Calculated properties

Crystal  Space group  Method  ΔE_f [eV per atom]
manganese antimony nitride (Mn3SbN)  P-4m2, No. 115  r2SCAN  -0.36
LaNiGe2Si  I4mm, No. 107  r2SCAN  -0.64
Li2ThO3  C2/c  r2SCAN  -2.90
LiAlF4  P3121  r2SCAN+rVV10  -3.54